DFT results

[HSE06] (110)-oriented RhPtGe surface (F-43m), 8.1 Å thin film: electron work function = 4.98 eV
[optB86b-vdW] Ba2Ta5Nb3O12 (Fmmm) (remark: doubtful: it includes the strain energy of another functional's geometry): mixing energy relative to BaNb4O6 and BaTa4O6 in the P4/mmm structure = -5.895 meV/atom
[HISS] BaRh2GaAs (I4mm): computed E_gap = 0.00 eV
[r2SCAN+rVV10] gamma-silver sulfoiodide, N_{S}, site fraction 1/7: computed maximum gap around the Fermi energy = 0.704 eV, computed electronic gap between occupied and empty levels = 0.000 eV [expt.: undoped Ag3SI (β, Pm-3m): optical gap 1.11 eV (298 K, annealed, photoacoustic spectroscopy)]